Simulation summary

We ran BEEF-vdW + harmonic transition-state theory on rescaled rev-vdW-DF2 geometries and vibrations on the inward C diffusion step at the NiSi(010) surface terminated by Ni and Si (axes b < a < c, 1.7 C atoms/nm², from its most stable site up to 2.15 Å deep to that 2.15 to 4.3 Å deep) (remark: not checked against measurements; a host atom moved far off its site; the saddle leads to a state with a displaced host atom) and found that its log10 of the rate constant in s⁻¹ (200 °C) is -4.4, its log10 of the rate constant in s⁻¹ (300 °C) is -1.4 and its log10 of the rate constant in s⁻¹ (400 °C) is 0.7. We ran r2SCAN+rVV10 + harmonic transition-state theory on rescaled rev-vdW-DF2 geometries and vibrations on inward diffusion of P at the TiN(100) surface (1.4 P atoms/nm², from its most stable site on the surface to that 2.15 to 4.3 Å deep) (remark: not checked against measurements; the saddle leads to a state with a displaced host atom) and found that its log10 of the rate constant in s⁻¹ (200 °C) is -92.0, its log10 of the rate constant in s⁻¹ (300 °C) is -73.9 and its log10 of the rate constant in s⁻¹ (400 °C) is -61.1.